DFT results

We ran DFT-r2SCAN on monoclinic Pd8PtZn2 [C2/m, no. 12] and found that its states at the Fermi level per eV per atom of its element (Pd 4d) is 1.16, its states at the Fermi level per eV per atom of its element (Pt 5d) is 1.48 and its states at the Fermi level per eV per atom of its element (Zn 3d) is 0.010.
We ran DFT-r2SCAN on monoclinic Nb4FeRu5 [C2/m, no. 12] and found that its states at the Fermi level per eV per atom of its element (Nb 4d) is 0.37, its states at the Fermi level per eV per atom of its element (Fe 3d) is 0.59 and its states at the Fermi level per eV per atom of its element (Ru 4d) is 0.42.